Simulation summary

MS-PBEl run on Ba₃SrMg₈ in R3m, Mgᵢ[0], calculated in a cell of 48 atoms finished: electronic density of states near the Fermi level (within about 0.4 eV) = 0.810 states/eV per atom
r²SCAN run on Y₂Pd₉Te in P4/mmm, Sc_Y, 1 of 4 replaced finished: electronic density of states near the Fermi level (within about 0.4 eV) = 0.463 states/eV per atom
vdW-DF3-opt2 run on NbPt₃ in I4/mmm, Pd_Pt (site 1 of 2), 3.7% Pd doping finished: electronic density of states near the Fermi level (within about 0.4 eV) = 0.565 states/eV per atom
GGA-PBEsol run on FeNi5B6 in Amm2, neutral B vacancy (site 2 of 4), 36-atom cell finished: electronic density of states near the Fermi level (within about 0.4 eV) = 0.411 states/eV per atom, spin polarization ratio near the Fermi energy = -5.84 %, net spin magnetisation per cell = 2.197 μB, maximum spin magnetic moment on a single atom = 0.807 μB
mBEEF run on Na₃AuIn₂ in Fd-3m, Vac_In[0], calculated in a cell of 24 atoms finished: electronic density of states near the Fermi level (within about 0.4 eV) = 0.365 states/eV per atom
BLYP run on AuSO4 in I-4 (remark: doubtful: the average over energy may be far from the value at the Fermi level itself, and can even change the other way) finished: electronic density of states near the Fermi level (within about 0.4 eV) = 0.414 states/eV per atom
BEEF-vdW run on Ta₂Ni₃ in P4/nmm, Hf_Ta (10-fold site), 1 of 16 replaced finished: electronic density of states near the Fermi level (within about 0.4 eV) = 0.513 states/eV per atom
HSE run on Ti5Mo3N4 in Pmm2, neutral N vacancy (next to 5 Mo and 1 Ti), 24-atom cell finished: electronic density of states near the Fermi level (within about 0.4 eV) = 0.414 states/eV per atom
vdW-DF-cx run on Hf₃Mn₂Ir in P4/mmm finished: electronic density of states near the Fermi level (within about 0.4 eV) = 0.826 states/eV per atom, spin polarization ratio near the Fermi energy = -27.03 %, maximum spin magnetic moment on a single atom = 0.391 μB
r2SCAN+SOC run on KBaTa₂O₆ in Fm-3m, Kᵢ[0], calculated in a cell of 30 atoms finished: electronic density of states near the Fermi level (within about 0.4 eV) = 0.186 states/eV per atom
r2SCAN+D3(BJ) run on HfTiSe₃Te in Pm, Vac_Se[0] (site 1 of 3), calculated in a cell of 24 atoms finished: electronic density of states near the Fermi level (within about 0.4 eV) = 0.462 states/eV per atom
HISS run on Cd₅HgO₆ in C2/m (remark: doubtful: the average over energy may be far from the value at the Fermi level itself, and can even change the other way) finished: electronic density of states near the Fermi level (within about 0.4 eV) = 0.005 states/eV per atom
HSE12s run on FeB-type TiB finished: electronic density of states near the Fermi level (within about 0.4 eV) = 0.369 states/eV per atom
LDA run on NbWS₃Se in P3m1 finished: electronic density of states near the Fermi level (within about 0.4 eV) = 0.387 states/eV per atom
r²SCAN run on Au2Cu4Sn5Bi in P3m1, neutral Sn vacancy (site 3 of 5), 36-atom cell finished: electronic density of states near the Fermi level (within about 0.4 eV) = 0.358 states/eV per atom
r2SCAN+D3(BJ)+SOC run on YSc₂Pt₉ in P4/mmm, Vac_Pt[0] (site 3 of 4), calculated in a cell of 24 atoms finished: electronic density of states near the Fermi level (within about 0.4 eV) = 0.638 states/eV per atom
r²SCAN run on Ti₆O in C2/m finished: electronic density of states near the Fermi level (within about 0.4 eV) = 0.802 states/eV per atom
GGA-PBEsol run on W₆IrAl in Pm-3 finished: electronic density of states near the Fermi level (within about 0.4 eV) = 0.757 states/eV per atom
r²SCAN run on AuCu₂InS₄ in I-42m, Vac_Au[0], calculated in a cell of 32 atoms (remark: doubtful: the average over energy may be far from the value at the Fermi level itself, and can even change the other way) finished: electronic density of states near the Fermi level (within about 0.4 eV) = 0.632 states/eV per atom
r²SCAN run on La₆NO₅ in C2/m, Vac_O[0] (site 2 of 3), calculated in a cell of 36 atoms finished: electronic density of states near the Fermi level (within about 0.4 eV) = 0.471 states/eV per atom
r²SCAN run on Fe3Co2Pt2Ni5 in Pmm2, neutral Ni vacancy (site 2 of 5), 48-atom cell finished: electronic density of states near the Fermi level (within about 0.4 eV) = 0.608 states/eV per atom, spin polarization ratio near the Fermi energy = -52.58 %, net spin magnetisation per cell = 67.79 μB, maximum spin magnetic moment on a single atom = 3.307 μB
r2SCAN+SOC run on HfRuPdGa in I-4m2, Ga_Pd[0], calculated in a cell of 32 atoms finished: electronic density of states near the Fermi level (within about 0.4 eV) = 0.388 states/eV per atom
AM05 run on L12 MnNi₃ in Pm-3m, Pd_Mn, 1 of 8 replaced finished: electronic density of states near the Fermi level (within about 0.4 eV) = 1.307 states/eV per atom, spin polarization ratio near the Fermi energy = 4.34 %, net spin magnetisation per cell = 33.05 μB, maximum spin magnetic moment on a single atom = 3.064 μB
r2SCAN+D3(BJ) run on NbSe₂ in P6₃/mmc, Hf_Nb (site 1 of 2), 1 of 12 replaced finished: electronic density of states near the Fermi level (within about 0.4 eV) = 0.588 states/eV per atom